First-principles data

Pt2Mo-type VNi<sub>2</sub>, (100) face, thickness t = 6.3 Å by PBE → calculated energy gap 0.0 eV
Zr<sub>4</sub>Ti<sub>2</sub>NbMoSi<sub>8</sub> (Cm) by PBEsol → calculated energy gap 0.0 eV